melt-quenched amorphous InGaZnO$_{4}$ (quench rate 3 K/ps), O atom (neighbours Ga at 1.88 Å (which has 4 O), Ga at 1.94 Å (4 O), Zn at 2.18 Å (4 O), In at 2.31 Å (5 O); 2.68 Å from the defect) at an O vacancy (charge +2; the missing O was bonded to 1 In, 2 Ga and 1 Zn; nearest metals In at 2.2 Å, Zn at 2.4 Å, Ga at 2.5 Å, Ga at 2.8 Å and In at 3.1 Å) by DFT (r2SCAN) (remark: not checked against measurements; a learned potential made the glass; without the cell's charged background, about 0.2 eV higher per unit of positive charge; with the core hole its sign may differ) → initial-state ΔBE(O 1s) vs. the O mean in the defect-free film 0.60 eV, O 1s binding energy shift in the initial-state approximation, relative to the same atom without the defect 0.63 eV
amorphous 2:3:1 indium-gallium-zinc oxide, In atom (neighbours O at 2.04, 2.06, 2.06, 2.13 and 2.64 Å; nearest metal Zn at 2.81 Å; 4.97 Å from the defect) at an O vacancy (charge +1; the missing O was bonded to 2 In and 1 Ga; nearest metals Ga at 1.8 Å, In at 2.5 Å, In at 2.5 Å, Zn at 2.9 Å and Ga at 3.0 Å) by HSE06 on r²SCAN geometries (remark: a learned potential made the glass; it may ionize in a larger cell; this form is never the stable one in HSE06) → s-orbital spin population in the atom's PAW sphere 0.011 electrons, p-projected spin density integrated over the atomic PAW sphere 0.005 electrons, d-orbital spin population in the atom's PAW sphere 0.000 electrons
Sb_3 on Si(111):CH$_{3}$, one CH$_{3}$ per outermost Si atom, unreacted with the surface by r²SCAN+rVV10 (remark: this method missed its lab check; may include a change of the surface itself) → energy of the heaped or upright form less the flat-lying form 0.09 eV
molybdenite (molybdenum disulfide) in P6$_{3}$/mmc, Y incorporated on the Mo sublattice by DD-RSH-CAM (remark: a charge may not be stable; this method missed its lab check) → minimum stable charge q$_{min}$ -3 e
Ru in place of one Ti atom 1.8 Å below the Si-terminated C54-TiSi2(111) surface, axes a < b < c by BEEF-vdW on rescaled rev-vdW-DF2 geometries (remark: the same calculation in rev-vdW-DF2 missed its lab check on pure metals; the clean surface is partly reconstructed) → formation energy of substitutional Ru on the Ti site (referenced to the elemental solids) 0.67 eV, energy of the impurity at this site relative to the same kind of site 4.7 Å deep (negative means more stable here) 0.08 eV
amorphous 3:1:1 indium-gallium-zinc oxide, In atom (bonded to 6 O; 3.11 Å from the defect) at interstitial H (charge -1; as a hydroxyl; nearest metals In at 2.5 Å, Zn at 2.7 Å, In at 2.7 Å, In at 2.8 Å and Zn at 3.1 Å) by HSE06 on r²SCAN geometries (remark: such values missed their lab check, which had only other elements; a learned potential made the glass; it may ionize in a larger cell; metals trap two of the electrons, and in HSE06 such forms are almost never as stable as charge +1) → ¹¹⁵In nuclear quadrupole coupling constant (C_Q) -116 MHz
wurtzite gallium nitride in P6$_{3}$mc, P incorporated on the N sublattice paired with P incorporated on the N sublattice, in its lowest form at each charge by DD-r²SCAN (remark: not checked against measurements) → lowest principal value of the force dipole tensor at defect charge q = +2, Fermi level at the top of the valence band (positive when it dilates the crystal) 18.3 eV, intermediate principal double-force moment of the defect (elastic dipole, positive = expansive), charge +2, Fermi level at the top of the valence band 41.0 eV, maximum principal elastic dipole, charge +2, E$_{F}$ − E$_{VBM}$ = 0 (positive for expansion) 44.9 eV
zinc-blende aluminum arsenide, N incorporated on the As sublattice, neutral, 1e20 defects/cm³ by PBEsol (partly with r²SCAN force constants) + T-matrix and Boltzmann transport (remark: the same calculation in r2SCAN missed its lab check) → avg. phonon-defect scattering rate (ΔM only, f = 0.5 THz) 0.013 ns⁻¹, avg. phonon-defect scattering rate (ΔM only, f = 1 THz) 0.21 ns⁻¹, avg. phonon-defect scattering rate (ΔM only, f = 1.5 THz) 1.1 ns⁻¹, avg. phonon-defect scattering rate (ΔM only, f = 2 THz) 4.5 ns⁻¹, avg. phonon-defect scattering rate (ΔM only, f = 3 THz) 36 ns⁻¹, avg. phonon-defect scattering rate (ΔM only, f = 4 THz) 83 ns⁻¹
elementary step (CH3)2NNH2* → N(CH3)2* + NH2* on Ir(111) at an F precoverage of 9.7 nm⁻², 1.03 nm² cell by RPBE//rev-vdW-DF2 (remark: the barrier may be too low, as DFT didn't follow the whole path; any barrier to entering the layer is left out) → apparent activation barrier, referenced to the gas-phase reactant -1.30 eV
reaction Mo((CH3)3CNH)(NH2)* → Mo((CH3)3CNH)(NH)* + H* on Mo/N-terminated β-Mo2N(001) by harmonic transition-state theory on RPBE//rev-vdW-DF2 → log10 of the reverse rate constant in s⁻¹ at 300 °C, per site at unit coverages 1.8
lithium- and hafnium-codoped wurtzite AlN, with 12.5% and 25% of cation sites occupied, respectively, stress-free, one quasi-random Al30Hf12Li6N48 cell by DFT (r2SCAN) → longitudinal wave velocity along the c axis at constant electric displacement 6.50 km/s
gaseous 4-FC6H4NH2, name: 4-fluoroaniline by r²SCAN-D4//ωB97X-D3(BJ) → adiabatic ionisation energy 7.44 eV
non-crystalline HfO$_{2}$ with 6.7 surface OH groups per square nanometer, MoCl5 adsorbed on a full inhibitor layer of ethanol (bound by EtOH + OH* → C2H5O* + H2O; 5.9 per nm²), less one molecule per cell,, 1.19 nm² cell by transition-state theory on optB88-vdW//r²SCAN+rVV10 (remark: not checked against measurements; its electronic state is in doubt; one patch of a glass that a learned potential made; the adsorbed precursor has a lower state, perhaps behind a barrier; with estimated vibrations) → Arrhenius desorption activation energy of the intact molecule at 400 °C 0.77 eV, log10 of the first-order rate constant for molecular desorption in s⁻¹ at 250 °C 9.1, log10 of the first-order rate constant for molecular desorption in s⁻¹ at 400 °C 10.8, log10 of the first-order rate constant for molecular desorption in s⁻¹ at 550 °C 11.8
scission of SiH$_{3}$CH$_{2}$CHCH$_{2}$* into SiH$_{2}$CH$_{2}$CHCH$_{2}$* and H* on the (100) face of the δ phase of Ni$_{2}$Si terminated by Ni (axes b < a < c) by optB88-vdW//rev-vdW-DF2 (remark: not checked against measurements) → surface reaction energy ΔE, each adsorbate in its own cell -0.13 eV
Sr–H bond in gas-phase SrH by ωB97M-V//ωB97X-D3(BJ) (remark: not checked against measurements) → ΔE$_{diss}$(0 K) 1.64 eV
Ru(cymene)(chd) adsorbed on Ru(0001), chd: 1,3-cyclohexadiene, cymene: p-cymene by rev-vdW-DF2 → ΔZPVE on adsorption -0.14 eV, net Bader charge of the adsorbate -0.09 e, ΔΦ$_{ads}$ at an area of 1.59 nm² per adsorbate -1.34 eV, highest harmonic vibrational frequency of the adsorbate 3084 1/cm